Relaxed structures from a DFT study of Mn on Ga's site at the Ga core of the Frank partial of vacancy type in GaAs (F-43m)

They can include metastable forms and reference structures, such as a clean host or a free molecule. Learned potentials proposed many of the starting structures, and made any amorphous part.

The defect in the dipole's cell (As308Ga307Mn, charge -1, net moment 5 μB), relaxed in r2SCAN:
616
Lattice="21.3215 -21.2769 -1.8854 20.0624 21.2769 1.9412 0 0 16.0337" pbc="T T T"
As 23.97 -11.874 0.05
Ga 26.29 -11.036 0.028
As 26.296 -8.581 0.032
Ga 28.548 -7.61 0.009
As 33.064 -7.448 0.039
Ga 7.864 -6.64 0.044
As 21.705 -5.312 0.05
As 28.528 -5.205 0.02
Ga 24.007 -4.546 0.037
As 7.914 -4.17 0.032
As 35.288 -3.736 0.05
Ga 10.277 -3.616 -0.031
Ga 3.353 -2.956 0.031
As 24.061 -2.112 0.018
Ga 26.318 -1.239 -0.001
As 3.498 -0.471 0.043
As 37.716 -0.356 0.049
As 19.105 -18.343 0.092
Ga 21.49 -17.58 0.094
As 21.582 -15.117 0.073
Ga 23.939 -14.336 0.06
Ga 16.947 -14.098 0.078
As 17.001 -11.633 0.07
Ga 19.346 -10.948 0.064
Ga 12.428 -10.403 0.078
As 19.376 -8.499 0.061
As 12.443 -7.947 0.089
Ga 21.698 -7.755 0.051
Ga 14.812 -7.389 0.059
Ga 35.27 -6.26 0.051
As 14.845 -4.958 0.06
Ga 17.192 -4.328 0.066
Ga 30.58 -3.872 0.053
Ga 37.64 -2.853 0.054
As 17.242 -1.909 0.089
Ga 29.539 -1.702 0.126
Ga 19.556 -1.173 0.067
Ga 12.7 -0.594 0.095
Ga 14.957 2.118 0.215
As 12.602 1.737 0.868
Ga 9.473 7.577 1.788
As 7.36 6.187 1.939
As 14.093 7.655 1.924
As 9.53 10.034 1.879
Ga 11.682 11.343 1.912
Ga 27.46 -14.284 2.035
As 27.476 -11.784 2.041
Ga 29.686 -10.605 2.018
As 29.76 -8.147 2.04
Ga 25.146 -7.776 2.04
Ga 31.892 -6.752 2.049
As 25.147 -5.331 2.036
Ga 27.414 -4.426 2.038
As 4.505 -3.835 2.033
Ga 6.893 -3.165 2.034
Ga 34.041 -2.949 2.041
As 27.639 -1.991 1.952
Ga 22.99 -1.252 2.042
As 7.173 -0.651 2.023
As 34.07 -0.306 2.039
Ga 4.813 0.319 2.021
As 22.997 1.177 2.045
Ga 25.311 1.945 2.033
As 4.969 2.82 2.011
As 32.167 3.499 2.014
Ga 7.376 3.612 2.018
Ga 34.547 4.038 2.023
As 25.308 4.355 2.021
As 18.539 4.523 2.043
Ga 27.656 4.919 2.022
Ga 20.829 5.301 2.025
As 34.655 6.525 2.014
As 27.726 7.356 2.005
As 20.847 7.741 1.993
Ga 30.104 7.863 2.01
Ga 23.162 8.478 1.997
Ga 16.338 8.584 1.963
As 30.122 10.322 1.999
As 23.188 10.922 1.982
As 16.307 11.025 1.95
Ga 25.527 11.602 1.989
Ga 18.612 11.865 1.964
As 25.562 14.051 1.978
As 18.637 14.321 1.956
Ga 20.976 15.104 1.966
As 21.045 17.564 1.959
As 22.68 -18.407 2.103
Ga 17.933 -17.493 2.095
As 25.118 -15.146 2.067
As 18.061 -15.012 2.081
Ga 20.421 -14.279 2.078
As 20.476 -11.816 2.068
As 13.546 -11.333 2.071
Ga 22.812 -11.048 2.056
Ga 15.898 -10.714 2.074
As 22.835 -8.592 2.052
As 15.921 -8.264 2.074
As 8.957 -7.566 2.055
Ga 18.268 -7.622 2.067
Ga 11.306 -6.963 2.064
As 18.294 -5.185 2.071
As 11.322 -4.479 2.07
Ga 20.609 -4.455 2.058
As 31.882 -4.261 2.072
Ga 13.731 -4.114 2.066
As 20.683 -2.018 2.061
As 13.704 -1.718 2.075
Ga 16.081 -1.076 2.08
Ga 38.952 0.452 2.053
Ga 31.885 1.023 2.059
As 16.257 1.316 2.091
Ga 18.525 2.093 2.061
Ga 13.995 5.262 2.128
As 11.572 4.747 2.539
As 12.746 1.499 3.385
As 10.848 6.886 3.663
Ga 12.896 8.283 3.905
As 12.889 10.714 3.923
As 15.147 14.251 3.944
As 17.503 17.598 3.949
As 19.971 20.876 3.949
Ga 26.273 -11.037 4.045
As 26.283 -8.581 4.046
As 12.446 -7.936 4.045
Ga 28.499 -7.534 4.027
As 33.074 -7.464 4.042
As 28.576 -5.14 4.035
Ga 24.022 -4.556 4.047
As 35.279 -3.733 4.05
Ga 30.543 -3.574 4.04
Ga 3.353 -2.959 4.029
Mn 29.164 -1.524 4.023
Ga 26.35 -1.221 4.043
As 3.503 -0.475 4.001
Ga 1.163 0.396 3.997
Ga 35.358 0.507 4.037
As 26.435 1.159 4.045
Ga 21.867 2.015 4.048
Ga 15.042 2.112 4.027
As 8.555 2.616 4.046
As 35.616 3.047 4.034
Ga 3.748 3.654 3.996
As 28.746 4.102 4.042
As 21.918 4.45 4.036
Ga 31.132 4.478 4.039
Ga 24.227 5.187 4.04
Ga 17.433 5.346 4.045
As 31.211 6.939 4.019
Ga 33.574 7.483 4.021
As 24.274 7.619 4.001
As 17.439 7.779 3.987
Ga 26.615 8.271 3.989
Ga 19.736 8.585 3.998
As 26.642 10.707 3.987
As 19.749 11.033 3.975
Ga 29.015 11.25 4.001
Ga 15.129 11.774 3.952
Ga 22.075 11.796 3.984
As 22.12 14.253 3.973
Ga 24.472 14.968 3.984
Ga 17.463 15.129 3.956
Ga 19.87 18.398 3.958
As 19.106 -18.345 4.103
Ga 21.491 -17.585 4.107
As 21.579 -15.121 4.085
Ga 23.934 -14.342 4.075
Ga 16.946 -14.102 4.083
As 23.959 -11.88 4.063
As 17.001 -11.637 4.075
Ga 19.347 -10.948 4.072
Ga 12.435 -10.391 4.061
As 19.379 -8.499 4.069
Ga 21.703 -7.756 4.059
Ga 14.811 -7.369 4.084
Ga 7.856 -6.636 4.06
Ga 35.271 -6.258 4.057
As 21.714 -5.31 4.06
As 14.837 -4.932 4.094
Ga 17.188 -4.325 4.076
As 7.899 -4.162 4.064
Ga 37.632 -2.853 4.063
As 24.099 -2.117 4.05
As 17.242 -1.906 4.066
Ga 19.555 -1.167 4.055
Ga 12.706 -0.786 4.134
As 37.713 -0.355 4.054
Ga 8.246 0.114 4.148
As 30.629 0.445 4.051
As 19.564 1.263 4.09
As 15.171 4.505 4.088
Ga 10.267 -3.641 4.176
Ga 11.03 3.092 4.252
As 10.35 -1.222 4.815
Ga 28.705 1.789 4.774
Ga 9.557 7.338 5.787
As 9.598 9.883 5.832
As 7.348 6.151 5.901
As 13.992 7.526 5.938
Ga 11.685 11.32 5.925
Ga 27.494 -14.305 6.048
As 27.49 -11.8 6.035
Ga 29.716 -10.649 5.954
As 29.772 -8.175 5.993
Ga 25.143 -7.772 6.049
Ga 31.891 -6.751 6.028
Ga 27.414 -4.419 6.029
As 31.884 -4.257 6.011
As 4.469 -3.85 6.042
Ga 4.665 0.34 6.031
Ga 31.958 0.896 6.034
As 22.958 1.167 6.045
Ga 25.243 1.911 6.035
As 4.952 2.823 6
As 32.166 3.432 6.041
Ga 7.376 3.605 6.018
Ga 34.533 4.03 6.038
As 25.347 4.341 6.028
Ga 27.681 5.048 6.021
Ga 20.813 5.29 6.041
As 34.653 6.518 6.027
As 27.713 7.449 6.011
As 20.859 7.733 5.998
Ga 30.107 7.883 6.016
Ga 16.249 8.517 5.98
Ga 23.171 8.478 6.003
As 30.13 10.337 6.008
As 23.189 10.921 5.99
As 16.281 10.98 5.962
Ga 25.533 11.583 5.997
Ga 18.59 11.843 5.975
As 25.561 14.037 5.991
As 18.626 14.306 5.964
Ga 20.967 15.095 5.973
As 21.043 17.558 5.963
As 22.691 -18.406 6.115
Ga 17.933 -17.492 6.104
As 25.137 -15.147 6.076
As 18.058 -15.011 6.091
Ga 20.416 -14.278 6.087
As 20.474 -11.815 6.078
As 13.535 -11.315 6.079
Ga 22.808 -11.046 6.067
Ga 15.895 -10.729 6.08
As 22.834 -8.59 6.065
As 15.922 -8.284 6.077
As 8.971 -7.573 6.062
Ga 18.266 -7.627 6.075
Ga 11.356 -7.091 6.077
As 25.147 -5.326 6.056
As 18.29 -5.193 6.076
As 11.408 -4.663 6.084
Ga 20.605 -4.461 6.065
Ga 13.744 -4.01 6.101
Ga 6.835 -3.165 6.064
Ga 34.058 -2.967 6.062
As 20.656 -2.026 6.065
As 27.662 -1.988 6.118
As 13.853 -1.566 6.142
Ga 22.968 -1.262 6.056
Ga 16.202 -1.033 6.087
As 6.923 -0.635 6.084
As 34.139 -0.34 6.055
Ga 38.96 0.45 6.06
As 16.058 1.37 6.133
Ga 18.392 2.108 6.078
As 18.51 4.535 6.069
Ga 13.899 5.078 6.074
As 12.108 3.436 6.387
As 10.38 -1.186 7.342
Ga 28.627 1.812 7.254
As 10.704 6.869 7.843
Ga 12.831 8.207 7.936
As 12.873 10.667 7.936
Ga 26.29 -11.037 8.045
As 26.296 -8.581 8.048
Ga 28.548 -7.612 8.021
As 33.064 -7.449 8.042
As 28.528 -5.207 8.037
As 7.914 -4.169 8.049
Ga 30.582 -3.879 8.031
Ga 10.277 -3.616 7.985
Ga 3.353 -2.956 8.047
Ga 29.545 -1.707 7.974
Ga 8.333 0.211 7.963
Ga 1.161 0.398 8.036
As 30.549 0.49 8.025
As 26.407 1.148 8.033
As 8.587 2.824 8.046
As 35.619 3.042 8.041
Ga 3.768 3.654 8.006
As 28.739 4.109 8.01
As 21.926 4.448 8.038
Ga 31.126 4.483 8.023
Ga 24.231 5.188 8.015
As 31.208 6.942 8.022
Ga 33.569 7.495 8.025
As 24.271 7.619 8.013
As 17.447 7.78 7.981
Ga 26.613 8.267 8.031
Ga 19.742 8.583 7.991
As 26.638 10.702 8.012
As 19.749 11.03 7.98
Ga 29.009 11.247 8.011
Ga 15.109 11.76 7.957
Ga 22.073 11.791 7.99
As 15.141 14.244 7.952
As 22.11 14.246 7.98
Ga 24.459 14.958 7.988
Ga 17.46 15.127 7.964
As 17.505 17.599 7.956
Ga 19.876 18.401 7.966
As 19.996 20.879 7.957
As 19.106 -18.344 8.11
Ga 21.491 -17.58 8.112
As 21.582 -15.117 8.09
Ga 23.939 -14.336 8.077
Ga 16.942 -14.104 8.094
As 23.97 -11.874 8.067
As 16.998 -11.638 8.088
Ga 19.343 -10.95 8.082
Ga 12.427 -10.404 8.095
As 19.375 -8.501 8.08
As 12.443 -7.948 8.107
Ga 21.698 -7.756 8.07
Ga 14.812 -7.39 8.076
Ga 7.863 -6.639 8.06
Ga 35.27 -6.261 8.069
As 21.706 -5.312 8.07
As 14.845 -4.958 8.077
Ga 24.008 -4.546 8.058
Ga 17.192 -4.328 8.083
As 35.288 -3.737 8.069
Ga 37.64 -2.854 8.075
As 24.064 -2.111 8.071
As 17.242 -1.909 8.104
Ga 19.557 -1.173 8.083
Ga 26.322 -1.236 8.055
Ga 12.7 -0.593 8.11
As 3.498 -0.471 8.06
As 37.718 -0.357 8.07
Ga 35.365 0.507 8.06
As 19.573 1.258 8.05
Ga 21.874 2.012 8.051
As 15.113 4.522 8.117
Ga 17.389 5.35 8.078
Ga 14.957 2.119 8.231
Ga 10.731 4.366 8.162
As 12.602 1.738 8.883
Ga 9.472 7.578 9.802
As 14.093 7.656 9.94
As 9.531 10.035 9.889
Ga 11.683 11.343 9.929
Ga 29.689 -10.619 10.032
As 29.765 -8.16 10.048
Ga 27.421 -4.381 10.036
As 4.506 -3.835 10.049
As 27.727 -1.951 10.039
As 7.173 -0.651 10.04
Ga 4.814 0.319 10.038
Ga 31.867 0.979 10.044
Ga 25.306 1.949 10.044
As 4.97 2.82 10.027
As 32.154 3.468 10.04
Ga 7.376 3.612 10.034
Ga 34.537 4.025 10.041
As 25.303 4.358 10.04
Ga 27.651 4.918 10.032
Ga 20.828 5.302 10.04
As 7.36 6.187 9.955
As 34.648 6.514 10.031
As 27.725 7.355 10.021
As 20.846 7.741 10.008
Ga 30.102 7.864 10.027
Ga 23.161 8.479 10.012
Ga 16.338 8.584 9.979
As 30.121 10.322 10.018
As 23.187 10.923 9.998
As 16.307 11.025 9.966
Ga 25.527 11.602 10.005
Ga 18.612 11.865 9.981
As 25.562 14.051 9.994
As 18.637 14.321 9.972
Ga 20.976 15.104 9.983
As 21.045 17.564 9.976
As 22.681 -18.407 10.12
Ga 17.934 -17.493 10.112
As 25.119 -15.146 10.084
As 18.06 -15.013 10.098
Ga 20.421 -14.278 10.095
Ga 27.46 -14.286 10.052
As 20.478 -11.814 10.085
As 27.475 -11.787 10.057
As 13.543 -11.338 10.088
Ga 22.815 -11.043 10.073
Ga 15.895 -10.718 10.091
As 22.842 -8.586 10.07
As 15.919 -8.267 10.091
Ga 25.155 -7.764 10.054
As 8.956 -7.565 10.072
Ga 18.266 -7.624 10.085
Ga 11.306 -6.963 10.081
Ga 31.898 -6.778 10.055
As 25.157 -5.314 10.057
As 18.291 -5.187 10.088
As 11.322 -4.479 10.086
Ga 20.606 -4.455 10.077
As 31.889 -4.269 10.056
Ga 13.73 -4.114 10.082
Ga 6.894 -3.164 10.051
Ga 34.058 -2.941 10.064
As 20.67 -2.018 10.084
As 13.701 -1.718 10.09
Ga 22.972 -1.251 10.074
Ga 16.077 -1.075 10.094
As 34.07 -0.31 10.058
Ga 38.953 0.452 10.071
As 22.992 1.178 10.06
As 16.257 1.316 10.106
Ga 18.525 2.094 10.075
As 18.539 4.524 10.058
Ga 13.996 5.263 10.144
As 11.571 4.748 10.554
As 12.746 1.499 11.4
As 10.848 6.887 11.678
Ga 12.897 8.282 11.922
As 12.891 10.714 11.939
Ga 28.519 -7.578 12.044
Ga 3.355 -2.959 12.046
Ga 29.526 -1.699 12.035
As 3.504 -0.475 12.018
Ga 1.165 0.396 12.014
Ga 15.043 2.111 12.043
Ga 3.749 3.653 12.013
As 31.208 6.932 12.035
Ga 33.571 7.477 12.037
As 24.271 7.622 12.017
As 17.44 7.779 12.003
Ga 26.612 8.271 12.004
Ga 19.736 8.584 12.014
As 26.641 10.707 12.003
As 19.749 11.033 11.992
Ga 29.014 11.251 12.017
Ga 15.131 11.772 11.969
Ga 22.075 11.796 12
As 15.149 14.248 11.96
As 22.12 14.253 11.99
Ga 24.473 14.968 12
Ga 17.466 15.128 11.974
As 17.507 17.597 11.967
Ga 19.873 18.398 11.976
As 19.972 20.876 11.968
As 19.108 -18.344 12.119
Ga 21.493 -17.583 12.124
As 21.581 -15.119 12.102
Ga 23.936 -14.34 12.092
Ga 16.941 -14.109 12.1
As 23.962 -11.876 12.08
As 16.999 -11.642 12.092
Ga 19.345 -10.951 12.089
Ga 26.277 -11.036 12.062
Ga 12.433 -10.393 12.077
As 26.284 -8.578 12.063
As 19.379 -8.501 12.086
As 12.444 -7.937 12.062
Ga 21.704 -7.755 12.076
As 33.075 -7.465 12.059
Ga 14.809 -7.371 12.101
Ga 7.856 -6.635 12.077
Ga 35.276 -6.264 12.075
As 21.713 -5.311 12.077
As 28.501 -5.182 12.053
As 14.834 -4.933 12.11
Ga 24.017 -4.544 12.064
Ga 17.185 -4.325 12.092
As 7.899 -4.162 12.08
Ga 30.556 -3.872 12.057
As 35.284 -3.737 12.067
Ga 37.639 -2.852 12.081
As 24.098 -2.111 12.068
As 17.23 -1.906 12.082
Ga 19.538 -1.166 12.071
Ga 26.375 -1.248 12.061
As 37.71 -0.355 12.072
As 30.536 0.492 12.062
Ga 35.355 0.509 12.056
As 26.398 1.139 12.06
As 19.56 1.265 12.106
Ga 21.862 2.019 12.062
As 8.556 2.615 12.063
As 35.616 3.043 12.051
As 28.736 4.109 12.06
As 15.172 4.504 12.104
As 21.915 4.453 12.052
Ga 31.124 4.47 12.056
Ga 24.223 5.192 12.057
Ga 17.434 5.346 12.062
Ga 10.267 -3.64 12.193
Ga 12.706 -0.785 12.151
Ga 8.247 0.114 12.165
Ga 11.031 3.092 12.267
As 10.35 -1.221 12.833
Ga 28.612 1.817 12.821
Ga 9.56 7.333 13.804
As 9.6 9.878 13.849
As 7.349 6.149 13.918
Ga 11.688 11.316 13.942
Ga 29.719 -10.662 13.974
As 29.777 -8.188 14.019
Ga 4.666 0.34 14.048
As 4.953 2.822 14.017
As 32.151 3.404 14.05
Ga 7.377 3.603 14.035
As 25.341 4.34 14.042
Ga 27.673 5.053 14.042
As 34.646 6.507 14.044
As 13.993 7.525 13.956
As 27.71 7.453 14.029
As 20.859 7.733 14.015
Ga 30.105 7.883 14.031
Ga 16.25 8.515 13.997
Ga 23.171 8.479 14.021
As 30.129 10.337 14.024
As 23.188 10.921 14.007
As 16.283 10.978 13.979
Ga 25.533 11.583 14.014
Ga 18.592 11.842 13.992
As 25.561 14.037 14.007
As 18.628 14.304 13.981
Ga 20.969 15.095 13.99
As 21.046 17.558 13.98
As 22.691 -18.406 14.132
Ga 17.933 -17.491 14.119
As 25.137 -15.147 14.092
As 18.059 -15.01 14.107
Ga 20.418 -14.276 14.103
Ga 27.494 -14.307 14.065
As 20.477 -11.812 14.094
As 27.49 -11.802 14.053
As 13.534 -11.315 14.094
Ga 22.812 -11.041 14.084
Ga 15.895 -10.73 14.096
As 22.841 -8.583 14.081
As 15.921 -8.285 14.092
Ga 25.152 -7.759 14.069
As 8.97 -7.573 14.078
Ga 18.265 -7.628 14.09
Ga 11.355 -7.091 14.094
Ga 31.896 -6.774 14.057
As 25.157 -5.309 14.07
As 18.287 -5.194 14.092
As 11.408 -4.663 14.101
Ga 20.601 -4.461 14.079
Ga 27.42 -4.373 14.066
As 31.888 -4.262 14.063
Ga 13.743 -4.01 14.117
As 4.47 -3.85 14.059
Ga 6.835 -3.166 14.082
Ga 34.072 -2.956 14.073
As 20.64 -2.026 14.076
As 27.745 -1.946 14.066
Ga 22.947 -1.262 14.057
Ga 16.199 -1.033 14.106
As 6.924 -0.635 14.101
As 34.128 -0.34 14.071
Ga 38.961 0.45 14.077
Ga 31.925 0.857 14.074
As 22.942 1.166 14.063
Ga 25.224 1.909 14.051
Ga 18.391 2.109 14.096
Ga 34.523 4.015 14.054
As 18.51 4.535 14.087
Ga 13.9 5.077 14.091
Ga 20.811 5.291 14.059
As 13.851 -1.566 14.16
As 16.057 1.37 14.15
As 12.107 3.436 14.403
Ga 28.617 1.811 15.295
As 10.38 -1.186 15.36
As 10.704 6.868 15.861
Ga 8.332 0.211 15.981
As 26.393 1.145 16.042
Ga 3.768 3.654 16.022
As 28.736 4.114 16.028
Ga 31.124 4.484 16.033
Ga 24.231 5.187 16.033
As 31.207 6.942 16.033
Ga 33.568 7.494 16.041
As 24.271 7.618 16.03
As 17.448 7.779 15.999
Ga 12.831 8.205 15.953
Ga 19.742 8.582 16.009
As 12.874 10.665 15.954
As 26.638 10.703 16.029
As 19.749 11.03 15.998
Ga 29.009 11.247 16.027
Ga 15.11 11.757 15.974
Ga 22.073 11.791 16.008
As 15.142 14.242 15.97
As 22.111 14.246 15.998
Ga 24.46 14.957 16.005
Ga 17.462 15.126 15.981
As 17.509 17.598 15.972
Ga 19.879 18.401 15.982
As 19.997 20.879 15.973
Ga 1.161 0.398 16.053
As 30.539 0.499 16.084
Ga 35.361 0.507 16.087
As 19.57 1.258 16.07
Ga 21.871 2.012 16.072
As 8.587 2.823 16.063
As 35.619 3.042 16.057
As 21.926 4.448 16.057
As 15.113 4.521 16.135
Ga 17.389 5.349 16.096
Ga 26.612 8.268 16.05
Ga 10.732 4.364 16.18
